Simulation summary

| Compound | Symmetry | Theory | Result |
|---|---|---|---|
| RbCe(SO$_4$)$_2$·H$_2$O | P2$_1$/c | r2SCAN+U shifted to the HSE06 gap | refractive index at long wavelengths 1.56; electronic permittivity 2.44; refractive index at 589 nm 1.57; birefringence at long wavelengths 0.030; birefringence at 589 nm 0.031; Abbe number 90 |
| Na$_3$YbCl$_6$ | R3 | r2SCAN+rVV10 shifted to the HSE06 gap | refractive index at long wavelengths 1.60; electronic permittivity 2.55; refractive index at 589 nm 1.62; birefringence at long wavelengths 0.007; birefringence at 589 nm 0.010; Abbe number 34 |
| Na2PbReCl8 | P2/m | r2SCAN+rVV10 shifted to the HSE06 gap | refractive index at long wavelengths 1.94; electronic permittivity 3.75; refractive index at 589 nm 2.08; birefringence at long wavelengths 0.161; birefringence at 589 nm 0.356; onset of direct absorption at 1 per μm 2.37 eV |
| LiBi$_2$IrO$_6$ | P2$_1$/c | r2SCAN shifted to the HSE06 gap | refractive index at long wavelengths 2.99; electronic permittivity 8.95; refractive index at 589 nm 2.07; birefringence at long wavelengths 0.403; birefringence at 589 nm 0.527; onset of direct absorption at 1 per μm 1.49 eV |